DFT results

We ran HISS on Li_Zn (site 3 of 3) in SrZn3 in C2/m (1 in 27) and found that its near-Fermi-level density of states (DOS, window half-width ≈ 0.4 eV) is 0.406 states/eV per atom.
We ran HISS on Li_Ga (5-fold site) in La2Au4ZnGa3 in P-4m2 (1 in 12) and found that its near-Fermi-level density of states (DOS, window half-width ≈ 0.4 eV) is 0.446 states/eV per atom.
When NaCd7O8 in P4/mmm (far pair) is calculated with mBEEF, the near-Fermi-level density of states (DOS, window half-width ≈ 0.4 eV) is 0.531 states/eV per atom.
We ran DFT (PBEsol) on Cd_Zn in La3Pt4Zn4 in C2/m (1 in 12) and found that its near-Fermi-level density of states (DOS, window half-width ≈ 0.4 eV) is 0.525 states/eV per atom.
When Zn_Al in Nb2Al in I4/mcm (1 in 16) is calculated with r2SCAN meta-GGA, the near-Fermi-level density of states (DOS, window half-width ≈ 0.4 eV) is 0.660 states/eV per atom.
When Ta2NbMo3Co15Pt3 in P1 is calculated with DFT (PBEsol), the near-Fermi-level density of states (DOS, window half-width ≈ 0.4 eV) is 0.842 states/eV per atom, the spin polarisation near the Fermi level is -8.96 %, the highest spin magnetic moment among all atomic sites is 0.523 μB and the energy of mixing ΔE_mix (reference states: TaMoCo5Pt and NbMoCo5Pt, both in space group P1) is 0.231 meV atom⁻¹.
When V_Pd^{0} in Pd4Ag3Te in I4/mmm (32-atom cell) is calculated with HSE06 hybrid DFT, the near-Fermi-level density of states (DOS, window half-width ≈ 0.4 eV) is 0.335 states/eV per atom.
We ran HSE06 hybrid DFT on a neutral Ge vacancy (site 1 of 2) in Ni2Ge in P-62m (27-atom cell) and found that its near-Fermi-level density of states (DOS, window half-width ≈ 0.4 eV) is 0.415 states/eV per atom.
When V_As^{0} in Y3AsTe2 in P-3m1 (54-atom cell) is calculated with r2SCAN meta-GGA, the near-Fermi-level density of states (DOS, window half-width ≈ 0.4 eV) is 0.483 states/eV per atom.
We ran DFT (PBEsol) on W_Co in B2 CoSi (3.7% W) and found that its near-Fermi-level density of states (DOS, window half-width ≈ 0.4 eV) is 0.697 states/eV per atom, its spin polarisation near the Fermi level is -23.07 %, its net spin magnetisation per cell is 9.724 μB and its highest spin magnetic moment among all atomic sites is 0.399 μB.
We ran DFT (PBEsol) on Co3Cu2Al8 in Cmmm and found that its near-Fermi-level density of states (DOS, window half-width ≈ 0.4 eV) is 0.386 states/eV per atom, its polycrystalline shear modulus in the Voigt-Reuss-Hill approximation is 73.64 GPa, its VRH Young's modulus is 185.3 GPa, its Voigt-Reuss-Hill Poisson ratio ν_VRH is 0.258, its longitudinal wave speed cL in a polycrystal is 6.911 km s⁻¹ and its polycrystalline shear wave velocity is 3.947 km s⁻¹.
When Hf6FeSn2 in P-62m is calculated with vdW-DF3-opt1, the near-Fermi-level density of states (DOS, window half-width ≈ 0.4 eV) is 0.902 states/eV per atom.
We ran HISS on Sn_Au in NbAu2 in P6/mmm (1 in 18) and found that its near-Fermi-level density of states (DOS, window half-width ≈ 0.4 eV) is 0.356 states/eV per atom.
We ran SCAN+rVV10 on Au substituting for Ni in Nb5Ni4P4 in P-1 (1 in 8) and found that its near-Fermi-level density of states (DOS, window half-width ≈ 0.4 eV) is 0.425 states/eV per atom.
We ran AM05 on YPd5Si in P4/mmm and found that its near-Fermi-level density of states (DOS, window half-width ≈ 0.4 eV) is 0.179 states/eV per atom.
When Ta_Nb in Ti3NbN4 in Pm-3m (1 in 4) is calculated with HSE06 hybrid DFT, the near-Fermi-level density of states (DOS, window half-width ≈ 0.4 eV) is 0.351 states/eV per atom.
We ran SCAN+rVV10 on Rh5GaS8 in F222 and found that its near-Fermi-level density of states (DOS, window half-width ≈ 0.4 eV) is 0.494 states/eV per atom.
We ran HSE06 hybrid DFT on TiVWSi6 in P2 and found that its near-Fermi-level density of states (DOS, window half-width ≈ 0.4 eV) is 0.266 states/eV per atom.
We ran HSE06 hybrid DFT on Hf2TiInC in P2/m and found that its near-Fermi-level density of states (DOS, window half-width ≈ 0.4 eV) is 0.502 states/eV per atom.
When Sn substituting for In in LaCuIn in P31m (1 in 9) is calculated with HSE12s, the near-Fermi-level density of states (DOS, window half-width ≈ 0.4 eV) is 0.561 states/eV per atom.
When Au_i^{0} in Ba2Pt3AuGa4 in P-4m2 (30-atom cell) is calculated with rMS-RPBEl, the near-Fermi-level density of states (DOS, window half-width ≈ 0.4 eV) is 0.480 states/eV per atom.
We ran PBEsol+SOC on Pb_Sb in AmSb in R-3m (1 in 14) and found that its near-Fermi-level density of states (DOS, window half-width ≈ 0.4 eV) is 2.011 states/eV per atom, its net spin magnetisation per cell is 0.001 μB, its highest spin magnetic moment among all atomic sites is 5.981 μB and its maximum absolute site-resolved orbital moment m_orb is 1.086 μB.
When V_S^{0} (site 4 of 4) in ZrWMo2S8 in P-6m2 (36-atom cell) is calculated with OFR2, the near-Fermi-level density of states (DOS, window half-width ≈ 0.4 eV) is 0.204 states/eV per atom.
We ran LAK on ZrRhAs in Pnma (remark: doubtful: the average over energy may be far from the value at the Fermi level itself, and can even change the other way) and found that its near-Fermi-level density of states (DOS, window half-width ≈ 0.4 eV) is 0.248 states/eV per atom.